DFT results

With PBEsol, we obtain for Ga2O5Si (P-1, no. 2) (temperature: 300, grain: 20) a lattice thermal conductivity in its best direction at 300 K by the Boltzmann equation in PBEsol of 8.65 W/(m K), a mean lattice thermal conductivity with one isotope of each element at 300 K by the Boltzmann equation in PBEsol of 7.53 W/(m K), a share of the heat-carrying phonons' scattering that is by four-phonon collisions at 300 K by the Boltzmann equation in PBEsol of 5.2 %, a free path beyond which half of the heat is carried at 300 K by the Boltzmann equation in PBEsol of 83.1 nm, a lattice thermal conductivity along a at 300 K by the Boltzmann equation in PBEsol of 7.99 W/(m K) and a lattice thermal conductivity along b at 300 K by the Boltzmann equation in PBEsol of 7.07 W/(m K).